Relaxed structures from a DFT study of Co on C's site at the 30° Shockley partial in C (Fd-3m)

They can include metastable forms and reference structures, such as a clean host or a free molecule. Learned potentials proposed many of the starting structures, and made any amorphous part.

The defect in the dipole's cell (C575Co, charge -2, net moment 1 μB), relaxed in r2SCAN:
576
Lattice="13.4648 -12.3769 0.6472 12.7765 12.3769 -0.4994 0 0 10.0687" pbc="T T T"
C 7.861 5.91 -0.173
C 10.814 3.85 -0.056
C 16.62 4.383 -0.079
C 16.61 5.913 -0.087
C 9.334 6.427 -0.102
C 18.055 6.431 -0.129
C 9.35 7.979 -0.075
C 9.402 1.781 -0.025
C 13.773 1.8 0.006
C 10.848 2.309 -0.019
C 15.209 2.322 -0.018
C 15.179 3.86 -0.047
C 12.268 4.367 -0.044
C 12.258 5.908 -0.05
C 13.713 6.421 -0.047
C 13.723 7.961 -0.029
C 10.827 8.486 -0.029
C 15.173 8.47 -0.04
C 10.879 10.031 0.03
C 15.198 10.009 -0.002
C 12.343 10.544 0.044
C 8.116 -0.294 0.132
C 9.507 0.236 0.074
C 8.142 -1.855 0.205
C 6.736 -3.943 0.312
C 6.735 -2.457 0.303
C 5.281 -4.43 0.375
C 19.862 -3.943 0.386
C 3.854 -1.861 0.471
C 3.886 -0.283 0.563
C 2.506 0.25 0.628
C 21.63 -1.714 0.75
C 2.629 1.814 0.745
C 25.885 -0.264 0.773
C 24.467 0.266 0.814
C 4.129 2.316 0.805
C 21.573 -0.208 0.92
C 4.161 3.861 0.863
C 21.671 2.389 1
C 21.683 3.91 1.011
C 5.644 4.357 0.977
C 20.234 1.896 1.119
C 8.609 3.838 1.141
C 18.788 4.41 1.109
C 18.783 5.929 1.106
C 7.134 6.431 1.059
C 6.027 -0.438 1.202
C 7.183 1.743 1.155
C 15.947 1.811 1.241
C 8.639 2.292 1.187
C 17.374 2.343 1.195
C 13.003 3.854 1.224
C 17.35 3.878 1.167
C 10.072 4.363 1.182
C 14.449 4.37 1.213
C 10.066 5.91 1.174
C 14.439 5.908 1.206
C 11.53 6.423 1.206
C 15.886 6.422 1.186
C 11.546 7.968 1.228
C 15.891 7.954 1.197
C 13.008 8.479 1.243
C 14.574 -0.255 1.323
C 18.895 -0.207 1.304
C 11.656 0.251 1.329
C 16.005 0.268 1.293
C 11.592 1.794 1.264
C 13.035 2.313 1.254
C 13.048 10.022 1.29
C 14.5 10.536 1.287
C 11.751 -10.541 1.392
C 13.207 -10.028 1.391
C 13.24 -8.485 1.432
C 14.702 -7.975 1.446
C 11.788 -4.376 1.448
C 13.233 -3.86 1.435
C 13.196 -2.318 1.4
C 10.286 -1.817 1.414
C 14.636 -1.8 1.388
C 10.226 -0.273 1.357
C 7.347 0.201 1.351
C 10.351 -7.959 1.473
C 10.354 -6.428 1.48
C 14.713 -6.43 1.462
C 11.8 -5.913 1.459
C 16.177 -5.919 1.49
C 16.173 -4.369 1.476
C 8.886 -3.884 1.494
C 17.64 -3.847 1.509
C 8.86 -2.347 1.462
C 17.603 -2.293 1.457
C 19.033 -1.722 1.519
C 20.227 0.423 1.478
C 19.12 -6.457 1.618
C 7.456 -5.937 1.56
C 7.451 -4.418 1.556
C 6.01 -1.91 1.551
C 20.598 -4.384 1.678
C 4.559 -3.917 1.659
C 4.575 -2.394 1.674
C 22.099 -3.869 1.818
C 4.739 0.212 1.796
C 22.216 -2.314 1.925
C 1.788 -0.271 1.87
C 0.371 0.258 1.909
C 23.675 -1.825 1.982
C 23.761 -0.249 2.069
C 22.386 0.309 2.134
C 4.865 1.764 2.06
C 22.401 1.866 2.213
C 6.386 2.246 2.304
C 6.386 3.82 2.287
C 20.959 4.424 2.293
C 7.862 5.906 2.347
C 19.505 2.45 2.362
C 19.503 3.936 2.353
C 7.863 4.348 2.362
C 16.622 4.383 2.438
C 16.612 5.914 2.43
C 9.334 6.426 2.418
C 18.058 6.431 2.388
C 9.349 7.98 2.439
C 18.12 0.302 2.521
C 9.393 1.779 2.495
C 13.776 1.8 2.522
C 18.092 1.855 2.457
C 10.845 2.306 2.5
C 15.213 2.321 2.498
C 10.812 3.849 2.462
C 15.182 3.86 2.47
C 12.267 4.366 2.474
C 12.258 5.908 2.468
C 13.714 6.422 2.471
C 13.725 7.962 2.489
C 10.83 8.485 2.494
C 15.178 8.473 2.477
C 15.211 10.015 2.514
C 13.915 -10.55 2.636
C 12.457 -1.806 2.648
C 12.402 -0.261 2.595
C 16.728 -0.24 2.574
C 9.467 0.238 2.604
C 13.835 0.257 2.573
C 10.897 10.032 2.562
C 12.349 10.544 2.578
C 11.054 -10.007 2.681
C 15.387 -10.036 2.658
C 11.074 -8.473 2.712
C 15.425 -8.492 2.706
C 12.522 -7.964 2.701
C 12.529 -6.426 2.713
C 13.982 -5.914 2.715
C 9.617 -4.388 2.741
C 13.971 -4.372 2.703
C 11.055 -3.866 2.707
C 15.425 -3.857 2.711
C 11.023 -2.326 2.673
C 15.383 -2.313 2.672
C 8.118 -1.837 2.726
C 16.827 -1.789 2.668
C 8.024 -0.303 2.66
C 16.899 -7.988 2.754
C 8.184 -6.438 2.795
C 16.913 -6.435 2.769
C 9.628 -5.919 2.752
C 18.385 -5.923 2.835
C 18.385 -4.357 2.812
C 6.717 -3.9 2.833
C 6.702 -2.355 2.824
C 19.862 -2.257 2.848
C 5.279 -4.421 2.893
C 19.864 -3.829 2.878
C 3.889 -1.86 2.986
C 21.427 -1.773 3.132
C 3.992 -0.302 3.068
C 2.554 0.245 3.128
C 20.274 0.43 3.175
C 25.88 -0.262 3.307
C 21.595 -0.215 3.337
C 24.463 0.27 3.344
C 2.641 1.81 3.256
C 4.135 2.309 3.318
C 4.165 3.861 3.377
C 20.256 1.903 3.541
C 21.68 2.4 3.499
C 21.686 3.917 3.525
C 5.646 4.357 3.492
C 18.787 4.413 3.635
C 18.782 5.931 3.63
C 7.124 6.445 3.562
C 7.161 1.735 3.682
C 8.632 2.285 3.707
C 17.372 2.347 3.718
C 8.605 3.835 3.659
C 13.003 3.854 3.74
C 17.348 3.882 3.69
C 10.071 4.361 3.699
C 14.449 4.371 3.729
C 10.064 5.91 3.692
C 14.438 5.908 3.723
C 11.53 6.422 3.724
C 15.885 6.422 3.703
C 11.545 7.965 3.747
C 15.89 7.952 3.716
C 14.57 -0.255 3.847
C 18.966 -0.202 3.75
C 11.658 0.25 3.837
C 15.999 0.267 3.818
C 11.593 1.794 3.778
C 15.945 1.813 3.763
C 13.035 2.313 3.77
C 13.009 8.478 3.761
C 13.053 10.022 3.808
C 14.505 10.536 3.804
C 11.752 -10.539 3.916
C 13.207 -10.025 3.913
C 13.194 -2.318 3.917
C 10.286 -1.817 3.925
C 14.634 -1.801 3.906
C 10.232 -0.272 3.864
C 7.27 0.2 3.936
C 13.24 -8.483 3.95
C 10.353 -7.956 3.989
C 14.702 -7.973 3.964
C 10.355 -6.426 3.998
C 14.713 -6.428 3.979
C 11.801 -5.913 3.976
C 16.178 -5.916 4.008
C 11.787 -4.376 3.965
C 16.169 -4.367 3.993
C 8.886 -3.884 4.005
C 13.232 -3.86 3.952
C 17.636 -3.844 4.028
C 8.861 -2.347 3.974
C 17.604 -2.292 3.972
C 19.086 -1.744 3.998
C 19.119 -6.451 4.133
C 7.456 -5.937 4.069
C 7.451 -4.418 4.063
C 20.595 -4.36 4.199
C 4.555 -3.92 4.181
C 4.565 -2.401 4.21
C 5.985 -1.907 4.162
C 22.08 -3.865 4.33
C 22.114 -2.31 4.404
C 1.8 -0.272 4.378
C 4.66 0.218 4.38
C 0.381 0.259 4.417
C 23.615 -1.815 4.467
C 5.971 -0.435 4.525
C 23.698 -0.249 4.59
C 22.255 0.297 4.648
C 4.844 1.774 4.589
C 22.356 1.855 4.725
C 6.378 2.258 4.824
C 6.382 3.826 4.804
C 20.961 4.416 4.81
C 19.536 2.352 4.873
C 19.52 3.896 4.866
C 7.859 4.353 4.875
C 7.856 5.918 4.859
C 16.61 5.916 4.947
C 9.329 6.43 4.931
C 18.055 6.432 4.905
C 18.21 0.301 5.021
C 9.402 1.779 5.009
C 13.771 1.801 5.038
C 18.115 1.837 4.962
C 10.848 2.308 5.015
C 15.207 2.323 5.014
C 10.814 3.85 4.978
C 15.178 3.862 4.986
C 12.268 4.366 4.99
C 16.618 4.388 4.954
C 12.258 5.907 4.985
C 13.713 6.421 4.988
C 9.339 7.985 4.956
C 13.724 7.96 5.006
C 10.818 8.487 5.005
C 15.174 8.47 4.995
C 15.201 10.009 5.034
C 12.392 -0.262 5.111
C 16.762 -0.242 5.077
C 9.507 0.235 5.108
C 13.824 0.257 5.088
C 10.858 10.031 5.063
C 12.335 10.545 5.082
C 13.919 -10.55 5.151
C 11.037 -10.019 5.199
C 15.39 -10.037 5.173
C 11.065 -8.478 5.23
C 15.426 -8.493 5.221
C 12.519 -7.968 5.218
C 12.527 -6.428 5.23
C 13.981 -5.915 5.232
C 13.968 -4.373 5.219
C 11.052 -3.866 5.224
C 15.422 -3.856 5.227
C 11.017 -2.326 5.189
C 15.382 -2.311 5.181
C 8.141 -1.855 5.239
C 12.449 -1.806 5.163
C 16.836 -1.786 5.181
C 8.116 -0.294 5.166
C 16.9 -7.989 5.27
C 8.181 -6.437 5.312
C 16.911 -6.436 5.286
C 9.626 -5.919 5.269
C 9.614 -4.387 5.258
C 18.378 -4.358 5.332
C 6.737 -3.943 5.346
C 6.736 -2.456 5.337
C 18.383 -5.924 5.353
C 5.281 -4.43 5.409
C 19.853 -3.827 5.405
C 19.844 -2.247 5.373
C 3.856 -1.861 5.506
C 3.888 -0.282 5.598
C 21.375 -1.77 5.659
C 2.508 0.25 5.663
C 25.881 -0.263 5.809
C 24.459 0.265 5.848
C 2.63 1.815 5.779
C 4.13 2.317 5.84
C 21.504 -0.219 5.919
C 4.161 3.863 5.897
C 21.666 2.387 6.033
C 21.681 3.91 6.045
C 5.643 4.358 6.01
C 20.227 1.904 6.147
C 18.786 4.413 6.142
C 18.782 5.931 6.14
C 7.12 6.444 6.079
C 6.027 -0.438 6.237
C 7.183 1.742 6.188
C 8.639 2.291 6.219
C 17.368 2.354 6.221
C 8.609 3.836 6.172
C 17.346 3.884 6.196
C 10.071 4.363 6.214
C 14.449 4.371 6.247
C 10.063 5.911 6.207
C 14.439 5.908 6.24
C 11.528 6.423 6.238
C 15.886 6.423 6.22
C 15.892 7.954 6.232
C 18.88 -0.196 6.326
C 15.994 0.272 6.321
C 11.592 1.794 6.298
C 15.941 1.816 6.269
C 13.034 2.313 6.288
C 13.002 3.854 6.257
C 11.541 7.968 6.261
C 13.005 8.479 6.275
C 13.044 10.023 6.32
C 14.499 10.536 6.319
C 11.748 -10.543 6.427
C 13.206 -10.028 6.426
C 13.187 -2.318 6.428
C 10.285 -1.817 6.448
C 14.621 -1.801 6.413
C 10.225 -0.274 6.391
C 14.565 -0.254 6.351
C 7.347 0.201 6.385
C 11.655 0.251 6.362
C 13.239 -8.486 6.466
C 10.349 -7.96 6.508
C 14.701 -7.975 6.481
C 10.352 -6.429 6.515
C 14.711 -6.431 6.496
C 11.799 -5.915 6.493
C 16.174 -5.919 6.525
C 11.785 -4.377 6.481
C 16.163 -4.37 6.51
C 8.886 -3.884 6.529
C 13.229 -3.86 6.467
C 17.624 -3.847 6.547
C 8.86 -2.346 6.497
C 17.578 -2.296 6.485
C 19.043 -1.747 6.502
C 20.208 0.433 6.495
C 7.456 -5.936 6.594
C 7.451 -4.418 6.59
C 6.011 -1.91 6.586
C 19.116 -6.452 6.652
C 20.587 -4.363 6.725
C 4.559 -3.917 6.693
C 4.576 -2.394 6.709
C 4.739 0.212 6.83
C 22.073 -3.869 6.852
C 22.096 -2.325 6.928
C 1.787 -0.272 6.903
C 0.368 0.258 6.942
C 23.611 -1.822 6.978
C 23.735 -0.257 7.091
C 4.865 1.764 7.094
C 22.348 0.271 7.156
C 22.384 1.85 7.239
C 6.385 2.245 7.337
C 6.385 3.82 7.319
C 20.957 4.422 7.327
C 19.498 2.45 7.392
C 19.5 3.936 7.386
C 7.862 4.346 7.387
C 7.86 5.903 7.373
C 9.33 6.427 7.447
C 18.057 6.431 7.423
C 18.089 0.327 7.527
C 9.393 1.779 7.529
C 18.078 1.865 7.47
C 10.845 2.306 7.534
C 15.21 2.322 7.532
C 10.812 3.849 7.496
C 15.181 3.861 7.503
C 12.267 4.366 7.507
C 16.621 4.384 7.471
C 12.258 5.908 7.501
C 16.611 5.914 7.464
C 13.713 6.422 7.504
C 9.342 7.982 7.477
C 13.724 7.962 7.522
C 10.821 8.486 7.521
C 15.178 8.473 7.511
C 15.21 10.014 7.547
C 12.4 -0.261 7.628
C 16.704 -0.232 7.595
C 9.468 0.238 7.639
C 13.831 0.258 7.605
C 13.775 1.801 7.556
C 10.87 10.031 7.574
C 12.337 10.544 7.593
C 13.913 -10.551 7.67
C 11.045 -10.018 7.713
C 15.386 -10.036 7.692
C 11.068 -8.478 7.746
C 15.423 -8.494 7.74
C 12.519 -7.968 7.735
C 12.526 -6.429 7.747
C 13.979 -5.916 7.749
C 13.965 -4.375 7.736
C 11.055 -3.866 7.741
C 15.414 -3.857 7.743
C 11.022 -2.326 7.707
C 15.354 -2.311 7.684
C 12.454 -1.806 7.681
C 16.773 -1.789 7.681
C 8.024 -0.303 7.695
C 16.897 -7.99 7.788
C 8.183 -6.439 7.829
C 16.909 -6.438 7.804
C 9.627 -5.92 7.786
C 9.616 -4.389 7.775
C 8.119 -1.837 7.761
C 18.378 -5.926 7.871
C 5.279 -4.421 7.927
C 18.372 -4.363 7.852
C 6.717 -3.9 7.868
C 19.838 -3.834 7.928
C 6.702 -2.355 7.859
C 19.783 -2.258 7.877
C 3.889 -1.86 8.02
C 3.991 -0.303 8.102
C 21.372 -1.771 8.2
C 2.553 0.245 8.161
C 20.244 0.417 8.204
C 25.873 -0.264 8.332
C 2.64 1.809 8.29
C 21.562 -0.23 8.385
C 24.452 0.266 8.373
C 4.134 2.308 8.351
C 4.163 3.857 8.411
C 21.671 2.389 8.531
C 5.644 4.354 8.525
C 20.244 1.892 8.572
C 21.683 3.91 8.557
C 7.131 6.423 8.585
C 18.894 -0.186 8.73
C 7.161 1.736 8.716
C 8.632 2.287 8.74
C 17.369 2.346 8.749
C 8.605 3.836 8.691
C 17.348 3.88 8.723
C 10.071 4.361 8.732
C 18.786 4.41 8.67
C 10.064 5.91 8.725
C 18.782 5.93 8.665
C 15.885 6.421 8.737
C 15.889 7.952 8.75
C 11.594 1.794 8.813
C 15.942 1.814 8.796
C 13.035 2.313 8.805
C 13.003 3.854 8.774
C 14.449 4.37 8.764
C 14.438 5.907 8.757
C 11.529 6.423 8.755
C 11.544 7.967 8.777
C 13.007 8.478 8.791
C 13.046 10.022 8.834
C 14.501 10.536 8.832
C 11.746 -10.543 8.947
C 13.204 -10.028 8.945
C 14.629 -1.799 8.937
C 18.869 -1.68 8.87
C 10.233 -0.272 8.899
C 14.566 -0.254 8.881
C 11.659 0.251 8.872
C 15.992 0.27 8.852
C 13.238 -8.486 8.984
C 10.35 -7.96 9.023
C 14.7 -7.975 8.998
C 10.353 -6.428 9.032
C 14.711 -6.431 9.014
C 11.799 -5.914 9.011
C 16.173 -5.92 9.043
C 11.787 -4.376 9
C 16.166 -4.369 9.027
C 8.886 -3.884 9.04
C 13.231 -3.86 8.987
C 8.862 -2.347 9.009
C 13.192 -2.318 8.952
C 17.53 -2.279 8.955
C 10.287 -1.817 8.96
C 7.27 0.2 8.97
C 7.456 -5.938 9.104
C 7.451 -4.419 9.097
C 17.625 -3.841 9.061
C 19.117 -6.459 9.167
C 20.593 -4.394 9.25
C 4.554 -3.921 9.215
C 4.565 -2.401 9.245
C 5.984 -1.907 9.196
C 22.086 -3.873 9.376
C 1.798 -0.273 9.409
C 4.659 0.218 9.414
C 0.378 0.257 9.447
C 22.147 -2.317 9.476
C 23.633 -1.817 9.484
C 5.97 -0.435 9.56
C 23.702 -0.251 9.618
C 4.843 1.773 9.623
C 22.259 0.298 9.692
C 22.355 1.853 9.758
C 6.382 3.825 9.839
C 20.96 4.412 9.844
C 6.378 2.258 9.858
C 19.535 2.341 9.91
C 19.521 3.889 9.901
C 7.861 4.351 9.91
C 18.111 1.83 9.999
C 12.395 -0.262 10.148
C 16.758 -0.241 10.113
C 13.827 0.256 10.126
C 18.198 0.301 10.053
C 13.917 -10.552 10.184
C 11.035 -10.02 10.231
C 15.387 -10.039 10.207
C 11.02 -2.326 10.226
C 15.383 -2.309 10.22
Co 20.014 -2.092 10.184
C 12.454 -1.806 10.2
C 16.826 -1.784 10.211
C 11.065 -8.479 10.264
C 15.423 -8.498 10.255
C 12.518 -7.969 10.252
C 16.895 -7.996 10.303
C 8.181 -6.439 10.346
C 12.527 -6.428 10.265
C 16.907 -6.448 10.32
C 9.626 -5.92 10.304
C 13.981 -5.915 10.267
C 9.614 -4.388 10.292
C 13.971 -4.372 10.255
C 11.053 -3.866 10.259
C 15.425 -3.855 10.263
C 18.369 -5.939 10.386
C 18.394 -4.377 10.37
